Crystal, Symmetry, Method, Mean on-site force constant Φ_ii of Na [N/m], Mean on-site force constant Φ_ii of P [N/m], Mean on-site force constant Φ_ii of O [N/m], Mean on-site force constant Φ_ii of S [N/m]
Na3POS3, "Cmc21, No. 36", DFT (r2SCAN), 40, 543, 318, 135